First-principles data

We ran HSE06 on the (100) surface of Sr2GdO4 (Pbam) (6.1 Å film) (remark: doubtful: the cells may be in different spin or electronic states, so their differences needn't come from the stated change) and found that its ionization potential is 5.23 eV.
We ran HSE06 on Ge on the Sn site in a sheet of SnPtO₄ (16.7% Ge doping) and found that its ionization potential is 8.57 eV.
When a sheet of SiSe2 (P-4m2) (3 layers) is calculated with LDA+SOC, the ionization potential is 4.99 eV.
We ran r2SCAN on the (110) surface of Li4UO5 (I4/m) (9.5 Å film) and found that its ionization potential is 5.67 eV.